Computed values

transition-state theory on HSE06-D3(BJ)//r2SCAN+rVV10 with a ωB97M-V cluster correction predicts that the reaction N-H* + Ta(OEt)5 → N-Ta(OEt)4* + EtOH (first ligand exchange) on NH2/NH-terminated β-Si3N4(0001) (6.0 and 6.0 nm⁻², respectively) (lateral cell size 1.50 nm²) (remark: r2SCAN+rVV10 missed its lab check on barriers; the products lie above the transition state) has a log_10 k(100 °C) for barrier crossing by the adsorbed reactant (k in s⁻¹) of 1.4, a log_10 k(200 °C) for barrier crossing by the adsorbed reactant (k in s⁻¹) of 3.8, a log_10 k(300 °C) for barrier crossing by the adsorbed reactant (k in s⁻¹) of 5.4 and a log_10 k(400 °C) for barrier crossing by the adsorbed reactant (k in s⁻¹) of 6.5.

transition-state theory on rev-vdW-DF2//r2SCAN+rVV10 gives the reaction O-AlMe2* + Me2NNH2 → O-AlMe(NHNMe2)* + CH4 (co-reactant's ligand exchange; following O-H* + AlMe3 → O-AlMe2* + CH4; the grafted Al is bonded to one O and one OH of the surface) on α-cristobalite SiO2(101) at a hydroxyl coverage of 4.9 nm⁻² (one OH per silanol Si) (lateral cell size 1.63 nm²) (remark: r2SCAN+rVV10 missed its lab check on barriers) a log_10 k(100 °C) for barrier crossing by the adsorbed reactant (k in s⁻¹) of 3.6, a log_10 k(200 °C) for barrier crossing by the adsorbed reactant (k in s⁻¹) of 5.3, a log_10 k(300 °C) for barrier crossing by the adsorbed reactant (k in s⁻¹) of 6.4 and a log_10 k(400 °C) for barrier crossing by the adsorbed reactant (k in s⁻¹) of 7.2.